At the r2SCAN with HSE06 band edges + a polaron self-interaction correction level, a Sc<sub>Hf</sub> center in HZO (Cmmm) (remark: less sure for a partly filled d or f shell; the host's gap may be too narrow; this method missed its lab check) shows a transition level above valence band (0/-1) of 0.62 eV and a transition level below conduction band (0/-1) of 4.68 eV. At the r2SCAN+rVV10 level, the reaction SiH3CH3(g) → SiH2CH3* + H* (dissociative adsorption) at the two atoms of one dimer (bare Si and bare Si) on clean Si(001)-(2×1) surface with a nearby Ge atom in the nearest equivalent top site without a bond to the reaction site (2.36 nm² surface cell) (remark: this method missed its lab check on barriers) shows an activation barrier (from the adsorbed state) of 0.36 eV, a transition-state energy (relative to the separated reactants) of -0.30 eV, a reverse barrier of 2.02 eV and an overall barrier (largest rise from any state to a later one) of 0.36 eV. At the optB88-vdW//rev-vdW-DF2 level, SiHF adsorbed on Ni-terminated δ-Ni<sub>2</sub>Si(100) (axes b < a < c) (remark: the same calculation in rev-vdW-DF2 missed its lab check) shows a formation energy (against HF(g), SiH4(g) and H2(g)) of -2.27 eV. According to RPBE//rev-vdW-DF2, Ru(CH<sub>2</sub>CHCH<sub>2</sub>)<sub>2</sub>* + O* → Ru(CH<sub>2</sub>CHCH<sub>2</sub>)(CH<sub>2</sub>CCH<sub>2</sub>)* + OH* on Ru(0001) (remark: this method puts whole depositions too far uphill) has a reaction energy (each species adsorbed separately) of 0.35 eV. At the r2SCAN+rVV10 level, the reaction O-H* + SiMe(OMe)3 → O-SiMe(OMe)2* + MeOH (first ligand exchange) on amorphous SiO<sub>2</sub> with a surface OH density of 4.1 nm⁻² (1.45 nm² supercell) (remark: one patch of a glass that a learned potential made) shows a highest occupied level of the slab (before the step, relative to vacuum) of -8.14 eV, a lowest unoccupied level of the slab (before the step, relative to vacuum) of -1.94 eV and a change in the cell's outward dipole (at the transition state, from the surface before the step) of 0.24 e Å. At the transition-state theory on optB88-vdW//r2SCAN+rVV10 level, the reaction [C2H5O]* + HfCp(NMe2)3 → NMe2* + [C2H5O]Hf(C5H5)(NMe2)2 (HfCp(NMe2)3 = (cyclopentadienyl)tris(dimethylamido)hafnium) at a full inhibitor layer of ethanol (bound by EtOH → C2H5O* + ½ H2; 6.7 per nm²), less one molecule per cell, on bare (110) face of tungsten (A = 1.48 nm², P = 10 Pa) (remark: not checked against measurements; a structure isn't fully relaxed; from a constrained structure, not a true saddle; its electronic state is in doubt; the reference layer relaxed to a lower form; with estimated vibrations) shows a log10 of the rate constant of the reaction from the adsorbed state in s⁻¹ (250 °C) of -32.0. According to transition-state theory on PBEsol with r2SCAN+rVV10's prefactor, an Cu self-adatom at a close-packed step on Cu(100), Zn impurities filling alternate edge positions (remark: the same calculation in r2SCAN+rVV10 missed its lab check on barriers; the added element's arrangement is assumed) has a rate per path of hopping on the terrace (25 °C) of 74 s⁻¹, a rate per path of hopping on the terrace (100 °C) of 10000 s⁻¹, a rate per path of hopping on the terrace (250 °C) of 2.9e+06 s⁻¹ and a rate per path of hopping on the terrace (400 °C) of 6.7e+07 s⁻¹. According to r2SCAN+rVV10//rev-vdW-DF2, AlFI* dissociation to AlI* + F* on the RhAl(110) surface exposing both Al and Rh (remark: this method puts whole depositions too far uphill; a pose with a barely broken bond is lower) has a reaction energy (each species adsorbed separately) of 0.81 eV. According to r2SCAN+rVV10//rev-vdW-DF2, Al(CH<sub>3</sub>)BrCl* dissociation to Al(CH<sub>3</sub>)Cl* + Br* on the Al<sub>3</sub>Sc(111) surface exposing both Al and Sc (remark: the same calculation in rev-vdW-DF2 missed its lab check) has an activation barrier from the adsorbed reactant of 0.12 eV and an energy of the transition state relative to the gas-phase reactant of -1.80 eV. According to r²SCAN, Mg_In at the (0001) I2 stacking fault in indium nitride (P6<sub>3</sub>mc) (net charge -1 e) (remark: not checked against measurements) has a segregation energy (on the site nearest the fault plane, negative if bound, from the side of the polar fault on which the guest's energy is lower) of 0.112 eV and a segregation energy (on the lowest site near the fault, negative if bound, from the side of the polar fault on which the guest's energy is lower) of 0.020 eV. At the r2SCAN+rVV10//rev-vdW-DF2 level, SiF<sub>4</sub>* dissociation to SiF<sub>3</sub>* + F* on the Ti<sub>5</sub>Si<sub>3</sub>(0001) surface exposing both Si and Ti (remark: the same calculation in rev-vdW-DF2 missed its lab check; run without spin, with rev-vdW-DF2's change with spin added; the program warned about an electronic state; the barrier may be too low, as DFT didn't follow the whole path) shows an activation barrier from the adsorbed reactant of 0.17 eV and an energy of the transition state relative to the gas-phase reactant of -1.46 eV. At the r2SCAN with semicore states level, a Ga atom (bonded to 4 O at 1.83 to 1.90 Å) in low-density amorphous structure of InGaZnO<sub>4</sub> at 4.75 grams per cubic centimetre (defect-free, melt-quenched sample 8) (remark: such values missed their lab check; a learned potential made the glass) shows a quadrupole coupling C_Q of ⁷¹Ga of 19.9 MHz.